WTeO6 (P4mm, #99) by r2SCAN (remark: doubtful) -> directional harmonic mean hole mass ⟨1/mh*⟩⁻¹ 1.399 m_e